Compound; Theory; Average Drude plasma frequency [eV]
CrB-type NiB; r2SCAN, from the Fermi surface; 5.09